{"compound": "MgZn2Se2Te", "space_group": "Cm", "system": "(010) slab, 6.2 Å thick layer", "method": "MS0", "calculated direct gap Eg,dir [eV]": 2.592}
{"compound": "SrAuSbTe3", "space_group": "P21/m", "system": "(010) slab, 4.4 Å thick layer", "method": "HSE06", "calculated direct gap Eg,dir [eV]": 1.436}
{"compound": "SrNiTeO6", "space_group": "P312", "method": "HSE06", "calculated direct gap Eg,dir [eV]": 3.335}
{"compound": "Y2ScInN4", "space_group": "Pmm2", "method": "HSEsol", "calculated direct gap Eg,dir [eV]": 1.502}